{"formula": "MgNbPt2", "sg": "P4/mmm", "xc": "r²SCAN+SOC", "remark": "doubtful: it includes the strain energy of another functional's geometry", "formation energy from the elements [eV per atom]": -0.79}
{"formula": "PdNiSn4", "sg": "P4/mmm", "xc": "MACE-MPA-0 (machine-learned potential)", "formation energy from the elements [eV per atom]": -0.27}
{"formula": "ZrCo4Ge6", "sg": "I-42m", "xc": "LDA", "remark": "doubtful: it includes the strain energy of another functional's geometry", "formation energy from the elements [eV per atom]": -0.41}
{"formula": "Sr2Ca2Pt2Pd", "sg": "R3m", "xc": "LDA", "remark": "doubtful: it includes the strain energy of another functional's geometry", "formation energy from the elements [eV per atom]": -0.68}
{"formula": "Ag5Sn", "sg": "Cmmm", "xc": "PET-OMat-S (machine-learned potential)", "formation energy from the elements [eV per atom]": -0.01}
{"formula": "VRuRhZn", "sg": "F-43m", "xc": "MACE-MPA-0 (machine-learned potential)", "formation energy from the elements [eV per atom]": -0.34}
{"formula": "BaZn3Ga", "sg": "I4mm", "xc": "PET-MAD-S 1.6 (machine-learned potential)", "formation energy from the elements [eV per atom]": -0.32}
{"formula": "SrCa3Rh2Ag2N2", "sg": "Fmmm", "xc": "HSE06", "formation energy from the elements [eV per atom]": -0.50}
{"formula": "Hf2TaS4Se2", "sg": "C2/m", "case": "two-dimensional crystal, layer count 1", "xc": "SCAN+rVV10", "remark": "doubtful: it includes the strain energy of another functional's geometry", "formation energy from the elements [eV per atom]": -1.39}
{"formula": "Mg2Pt5AsP", "sg": "P4mm", "xc": "LDA", "remark": "doubtful: it includes the strain energy of another functional's geometry", "formation energy from the elements [eV per atom]": -0.57}
{"formula": "Ca2Ag3Au5P4", "sg": "Pm", "xc": "MS-B86bl", "remark": "doubtful: it includes the strain energy of another functional's geometry", "formation energy from the elements [eV per atom]": -0.32}
{"formula": "In3GaTe2Se2", "sg": "Pm", "xc": "LDA", "remark": "doubtful: it includes the strain energy of another functional's geometry", "formation energy from the elements [eV per atom]": -0.34}
{"formula": "Sc4GeAs2Se", "sg": "P2/m", "xc": "r2SCAN", "formation energy from the elements [eV per atom]": -1.53}
{"formula": "ZrIrGa2", "sg": "Cmcm", "xc": "r2SCAN", "formation energy from the elements [eV per atom]": -0.77}
{"formula": "V9Mo", "sg": "C2/m", "xc": "PET-MAD-S 1.6 (machine-learned potential)", "formation energy from the elements [eV per atom]": -0.05}
{"formula": "LuZrCoNiAl", "sg": "Pmm2", "xc": "MACE-MPA-0 (machine-learned potential)", "formation energy from the elements [eV per atom]": -0.50}
{"formula": "Ti4SnC2P", "sg": "P-6m2", "xc": "HSE06", "remark": "doubtful: it includes the strain energy of another functional's geometry", "formation energy from the elements [eV per atom]": -1.01}
{"formula": "YLu2Sc3Pd6", "sg": "Immm", "xc": "PBEsol", "formation energy from the elements [eV per atom]": -0.88}
{"formula": "Sc2ZrIn", "sg": "I-4m2", "xc": "SCAN+rVV10", "remark": "doubtful: it includes the strain energy of another functional's geometry", "formation energy from the elements [eV per atom]": -0.34}
{"formula": "BiInSb2Se6", "sg": "Cm", "xc": "LDA", "remark": "doubtful: it includes the strain energy of another functional's geometry", "formation energy from the elements [eV per atom]": -0.30}
{"formula": "Zr2Ge", "sg": "P4/nmm", "xc": "PBEsol", "formation energy from the elements [eV per atom]": -0.74}
{"formula": "TiNiCu2", "sg": "P4/nmm", "xc": "LDA", "remark": "doubtful: it includes the strain energy of another functional's geometry", "formation energy from the elements [eV per atom]": -0.19}
{"formula": "Mg6SSe5", "sg": "C2/m", "xc": "r2SCAN", "formation energy from the elements [eV per atom]": -1.49}
{"formula": "Ti10AlGa", "sg": "C2/m", "xc": "r2SCAN", "formation energy from the elements [eV per atom]": -0.19}